Simulation summary

compound	symmetry	system	theory	result
MgB4	Pnma	(001) face, 11.1 Å thick film	SCAN+rVV10	calculated energy gap 0.0 eV
ZrNi4Ga	F-43m	neutral Zr vacancy (VZr), 24 atoms per supercell	HSE06	density of states within about 0.4 eV of the Fermi energy 0.523 states/eV per atom
InGa3Al3N7	R3m	neutral Ga vacancy (VGa) (site 1 of 3), 42 atoms per supercell	r²SCAN+rVV10	calculated largest energy gap near the Fermi level 1.056 eV; calculated E_LUMO − E_HOMO 0.069 eV
Co4Pt5Ni	P4/mmm	(110) face, 3.8 Å thick film	MACE-MPA-0 (machine-learned potential)	E_surf 2.0 J/m²